PBE0-D3(BJ) on r2SCAN+rVV10 geometries gives the reaction Si-N + H2 → Si-H + H-N of one molecule with one Si-N bond in amorphous Si4O5N2 (mean over 3 typical bonds) (remark: the same calculation in r2SCAN+rVV10 missed its lab check on reaction energies; a learned potential made the glass; at some sites the attacked bond doesn't fully break) a reaction energy (from the free gas and the empty glass, negative if favourable) of 1.31 eV.

r2SCAN+rVV10//rev-vdW-DF2 gives the reaction Ti(CH3CH(CH3)O)* → Ti* + CH3CH(CH3)O* on Si/Ti-terminated Ti5Si3(0001) (remark: this method puts whole depositions too far uphill; run without spin, with rev-vdW-DF2's change with spin added; the program warned about an electronic state) a reaction energy (each species adsorbed separately) of -0.48 eV.

r2SCAN+rVV10//rev-vdW-DF2 gives the reaction cyclo[C(CH)CHCHCHCH]* + O* → cyclo[C(C)CHCHCHCH]* + OH* on Rh(100) (remark: not checked against measurements) a reaction energy (each species adsorbed separately) of -0.14 eV.

r2SCAN on r2SCAN+rVV10 geometries predicts that the reaction Si-O + H2 → Si-H + H-O of one molecule with one Si-O bond in amorphous Hf2Si2O5N2 (at one 1.59 Å bond picked as typical, with the attacked Si bonded to 2 O and 2 N, and the leaving O to 1 Si and 1 Hf at an angle of 171° to the bond) (remark: the same calculation in r2SCAN+rVV10 missed its lab check on reaction energies; a learned potential made the glass; the search is unsure in glasses with a metal; the attacked bond doesn't fully break) has a reaction energy (from the free gas and the empty glass, negative if favourable) of 1.41 eV.

rev-vdW-DF2 predicts that Al(CH$_{2}$CHCH$_{2}$)Cl(a) → AlCl(a) + CH$_{2}$CHCH$_{2}$(a) at the Al-terminated Ni$_{2}$Al$_{3}$(10$\bar{1}$1) surface (remark: this method puts whole depositions too far uphill) has a reaction energy (each species adsorbed separately) of -0.35 eV.

optB88-vdW//rev-vdW-DF2 predicts that the reaction AlH(CH3)* → AlH* + CH3* on Al/Cu-terminated η2-CuAl(001) (axes b < c < a) (remark: this method puts whole depositions too far uphill) has a reaction energy (each species adsorbed separately) of -0.01 eV.

r2SCAN+rVV10 predicts that the reaction WCl5 → WCl4* + Cl* (dissociative adsorption) on Pd(111) surface, no adsorbates or surface termination groups (periodic surface cell, 1.05 nm²) (remark: not checked against measurements; r2SCAN+rVV10's magnetism here may be an artefact) has a reaction energy (from the separated reactants to the product, at the best site found) of -3.90 eV.

r2SCAN+rVV10 predicts that the reaction In-O + H2S → In-SH + H-O of one molecule with one In-O bond in vitreous In$_{2}$O$_{3}$ (one representative scissile bond (2.1 Å), attacked In centre bound to 5 O, leaving-group O bound to 4 In at 99°, 106° and 126° to the scissile bond) (remark: this method missed its lab check on reaction energies; a learned potential made the glass; other bonds change too; the search is unsure in glasses with a metal; includes a lasting rearrangement of the glass) has a reaction energy (from the free gas and the empty glass, negative if favourable) of 2.67 eV.

RPBE//rev-vdW-DF2 predicts that the reaction N2* → 2 N* on Ir(100) (remark: not checked against measurements) has a reaction energy (each species adsorbed separately) of 0.73 eV.

r2SCAN+rVV10//rev-vdW-DF2 predicts that the bond-breaking step that turns adsorbed Hf(NH$_{2}$)Cl$_{2}$ into adsorbed Hf(NH)Cl$_{2}$ plus hydrogen adatom on Hf/N-terminated HfN(100) (remark: this method puts whole depositions too far uphill) has a reaction energy (each species adsorbed separately) of -0.57 eV.

ωB97M-V//r2SCAN+rVV10 gives the ligand transfer F* + Al(NMe2)3 → NMe2* + AlF(NMe2)2, which hands NMe2 to the added Al atom (originally bonded to 5 F) on α-AlF$_{3}$(01$\bar{1}$2) plus one AlF$_{3}$ unit (1.92 nm^2 surface supercell) (remark: not checked against measurements; the product has a lower form) a reaction energy (from the separated reactants to the separated products) of -0.05 eV.

rev-vdW-DF2 gives the reaction CH$_{2}$OH* → CH$_{2}$* + OH* on Al/Cu-terminated θ-CuAl$_{2}$(101) (remark: not checked against measurements) a reaction energy (each species adsorbed separately) of -1.11 eV.

optB88-vdW//rev-vdW-DF2 gives TiCl$_{4}$* + SiH$_{3}$* → TiCl$_{3}$* + SiH$_{3}$Cl* over Si/Ti-terminated C54 TiSi$_{2}$(131), with the axes ordered a < b < c (remark: this method puts whole depositions too far uphill) a reaction energy (each species adsorbed separately) of 0.00 eV.

r2SCAN+rVV10//rev-vdW-DF2 predicts that the reaction Al(acac)Cl2* → Al(acac)Cl* + Cl* on Al-terminated NiAl(100) (acac: acetylacetonate) (remark: this method puts whole depositions too far uphill; an adsorbate has partly split) has a reaction energy (each species adsorbed separately) of -0.23 eV.

optB88-vdW//rev-vdW-DF2 predicts that the reaction CH3CH2I* → C2H5* + I* on Mo(110) precovered with 2.3 (EtCp) per nm² (1.75 nm² cell) (remark: not checked against measurements) has a reaction energy (each species adsorbed separately) of -1.77 eV.

HSE06-D3(BJ)//r2SCAN+rVV10 predicts that the reaction SH* → S* + H* (decomposition of an adsorbed fragment; the group's H moves to a surface P atom that is three or more bonds from its site, and its S atom bonds to a surface In atom that is two bonds from its site) at two bonded surface atoms (In-SH and P-H) on otherwise clean InP(110) (1.47 nm² cell) (remark: not checked against measurements) has a reaction energy of 0.52 eV and a reaction energy (to the product, at the best site found) of 0.43 eV.